In3Ga5TeSe7 (Cm, #8) by MACE-MPA-0+D3(BJ) (machine-learned potential) => formation energy -0.5 eV per atom
Ni2GeTi (Pmmn) by r2SCAN meta-GGA (remark: doubtful: it includes the strain energy of another functional's geometry) => formation energy -0.5 eV per atom